crystal	symmetry	case	theory	remark	binding-energy shift of the Mg 2p photoemission peak from its position in the defect-free material [eV]	initial-state term of ΔE_B(Mg 2p) (defective minus perfect crystal) [eV]	core-hole screening component of the magnesium 2p XPS chemical shift vs. the defect-free crystal [eV]
MgO	Fm-3m	F on O's site next to F on O's site, charge 0, atom: Mg with 5 O at 2.07 to 2.14 Å and 1 F at 2.09 Å, 2.1 Å from the defect	r2SCAN ΔSCF	such values missed their lab check, which had only other elements; the frozen core may make Mg's shifts 10 to 20% too large	0.05	0.31	-0.26